Compound & Symmetry & Case & Theory & Remark & Result \\
\hline
dolomite-type SrMgC2O6 & - & - & TASK & - & mean electron effective mass 1.71 m_e \\
alpha-Ca & - & -1.5% uniaxial strain along [111] & r2SCAN meta-GGA & - & resistivity times mean free path, ρλ (in the basal plane) 13.10 10⁻¹⁶ Ω m²; resistivity times mean free path, ρλ (along c) 11.89 10⁻¹⁶ Ω m²; energy relative to the unstrained cell 1.068 meV/atom; uniaxial stress, positive in tension -0.584 GPa \\
In4O4I3Br & Cm, #8 & - & HSE06+D3(BJ) & - & theoretical smallest direct gap 1.979 eV; hole mass (harmonic mean over directions) 0.615 m_e \\
SrSiF6 & Fm-3m, #225 & - & DFT-LDA & - & volume 16.4 Å³/atom \\
Al3PSb2 & P3m1, #156 & - & DFT (PBEsol) & - & volume 26.1 Å³/atom \\
Ta2WO8 & Cm, #8 & +0.75% biaxial strain in the (001) plane & HSE06 hybrid DFT & without LO-TO splitting & highest zone-center phonon frequency 987 cm-1 \\
TeS & P6_3/mmc, #194 & - & DFT (PBEsol) & - & volume 22.0 Å³/atom \\
NaScTe2 & P6_3/mmc, #194 & - & DFT-LDA & - & lowest optical phonon at the zone centre (negative if imaginary) 23.84 cm⁻¹ \\